Task: estimate the r2SCAN+rVV10 result for a surface O atom (bonded to H and Si, and to Hf of the adsorbate; level with the adsorbate-free surface's top heavy atom) beside the adsorbed product of the step O-Hf(NEtMe)3* + H2O → O-Hf(NEtMe)2(OH)* + HNEtMe (earlier: Hf(NEtMe)4 binds at O-H and loses NEtMe as HNEtMe) on (101)-oriented α-cristobalite SiO2 with a single-silanol surface concentration of 4.9 × 10¹⁴ cm⁻² (θ = 0.61 nm⁻²) (remark: the product may have lower forms).
Answer: length of the O–H bond 0.97 angstrom, length of the O–Si bond 1.65 angstrom and surface–adsorbate O–Hf bond length 2.56 angstrom